DFT results

At the hybrid DFT (HSE06) level, In-site Ca adjacent to a vacancy on the In sublattice (Ca(In)–V(In)) in bixbyite In2O3 (most stable configuration on the diffusion path) (remark: the pair may not be bound; a rival form or path lies close; not checked against measurements) shows a lowest principal elastic dipole moment at charge -4 and EF = Ev (positive sign: defect expands the lattice) of 15.8 eV, an intermediate principal value of the force dipole tensor (elastic dipole, positive for dilation of the crystal) in the -4 charge state, EF at the valence band top of 17.5 eV and a highest principal component of the elastic dipole tensor, P_max (charge state -4, Fermi level at the valence band maximum, positive for expansion of the host) of 24.0 eV.
At the rev-vdW-DF2 level, cyclo[C(CH2CH3)(SiH)CHCHCHCH] on Ru/Si-terminated CsCl-type RuSi(110) shows a q_ads (Bader) of 0.02 e, a ΔΦ upon adsorption (1 adsorbate per 0.97 nm²) of -0.93 eV and a wavenumber of the stiffest harmonic adsorbate mode of 3099 cm⁻¹.
According to HSE06 on r2SCAN geometries, an O atom (bonded to 4 In; 2.88 Å from the defect) at interstitial H (charge +1; as a hydroxyl; nearest metals In at 2.6 Å, In at 2.7 Å, In at 2.8 Å, Ga at 3.0 Å and In at 3.2 Å) in amorphous oxide with a metal composition of In:Ga:Zn = 10:1:1 (remark: such values missed their lab check; a learned potential made the glass) has a NQCC C_Q for ¹⁷O of 3.38 MHz.
According to RPBE//rev-vdW-DF2, Si2H6* dissociation to 2 SiH3* on Mo(111) (remark: it probably has a faster way to split) has an intrinsic activation energy of the surface step, from the adsorbed reactant of 0.04 eV and a saddle-point energy with respect to the gaseous reactant of -1.01 eV.